DFT results

Calculations on SrRuO3 in I4/mcm with rVV10 yield a calculated band gap of 0.00 eV. As measured, SrRuO3 (Pnma) has a band gap of 0 eV (a metal, no gap).